First-principles data

PET-MAD, by classical dynamics gives perovskite CaPbO3 (element: O, temperature: 1200, vacancies: 2) a log10 O self-diffusivity (or upper limit) in MD simulations with a universal machine-learned force field at T = 1200 K and 2% O-site vacancy concentration of -6.53 cm²/s, a log₁₀ O-ion conductivity (or upper bound) at 1200 K with 2% O vacancies from MD with a universal interatomic potential of -0.94 S/cm and an Arrhenius activation energy of oxygen diffusivity with 2% of oxygen sites unoccupied from MD simulations using a foundation potential of 0.62 eV.

PET-MAD, by classical dynamics gives Y2W3O12 (R32, no. 155) (element: O, temperature: 1200, vacancies: 2) (remark: an upper limit) a log10 O self-diffusivity (or upper limit) in MD simulations with a universal machine-learned force field at T = 1200 K and 2% O-site vacancy concentration of -6.57 cm²/s and a log₁₀ O-ion conductivity (or upper bound) at 1200 K with 2% O vacancies from MD with a universal interatomic potential of -1.01 S/cm.